Simulation summary

| Crystal | System | Method | Remark | ΔEf(min) + ΔEm(long-range) for charge state +2 [eV] |
|---|---|---|---|---|
| an O vacancy in amorphous InGaZnO4 | 168-atom sample no. 2, Fermi level at the conduction band minimum, against ½O2 | HSE06 (relaxed in HSE06) | a learned potential made the glass; not checked against measurements | 3.47 |